DFT results

α-quartz SiO2(10-10) with 7.6 vicinal silanols per nm², etch step (*O)3SiF + HF(g) + H2O(g) → (*O)2SiF2 + *OH + H2O(g) (HF breaking the Si-O back bond, with H2O as the proton's relay), 1.31 nm² cell; r2SCAN+rVV10 (remark: the reference surface relaxed to a lower form); ν_imag of the transition state (lower bound): 157 1/cm
H-terminated Si(100)-(2×1), one H per dimer atom, etch step (*Si)2(*SiH)SiH + HF(g) + H2O(g) → (*Si)(*SiH)SiHF + *SiH + H2O(g) (HF breaking the Si-Si back bond, with H2O as the proton's relay), 1.18 nm² cell; r2SCAN+rVV10; ν_imag of the transition state (lower bound): 139 1/cm